{"compound": "ZrAu5", "space_group": "C2/m", "method": "r²SCAN", "avg. Im ε_inter for λ from 800 to 2500 nm": 28}
{"compound": "ordered Sn3AsSe1.5S0.5", "space_group": "C2/m, monoclinic", "method": "r²SCAN+rVV10", "avg. Im ε_inter for λ from 800 to 2500 nm": 15}
{"compound": "Al2CuRh2MnTi2", "space_group": "P-4m2, tetragonal", "method": "r²SCAN", "avg. Im ε_inter for λ from 800 to 2500 nm": 24}
{"compound": "In2Pt9Mg", "space_group": "P4/mmm, tetragonal", "method": "r²SCAN", "avg. Im ε_inter for λ from 800 to 2500 nm": 33}